Computed values

crystal; symmetry; case; theory; PBEsol rms displacement of K along one axis at 298 K [Å]
ordered Rb0.5K1.5S; P-4m2; element: K; PBEsol, harmonic; 0.160
AgKSe; P-6m2; element: K; PBEsol, harmonic; 0.152